Calculations on Se on As's site in SrAs (space group P-62m) (site 4h at 1/3 2/3 0.21) with r2SCAN+rVV10 with HSE06 band edges (remark: further charges may be stable) yield a number of unpaired electrons in the 0 charge state of 1 and a number of unpaired electrons in the -1 charge state of 0.00.